When Bi₃Po₄ (space group R3̄m) is calculated with r²SCAN+rVV10, the crystallographic density Dx is 9.53 g/cm3, the E_hull (compound itself excluded from the hull) is 51 meV per atom, the atomisation energy per atom is 2.59 eV atom⁻¹ and the N(EF) is 0.49 per eV per atom. We ran r²SCAN+rVV10 on a MgSnAsP(102) slab (space group I2₁2₁2₁) and found that its VBM depth below vacuum is 5.37 eV.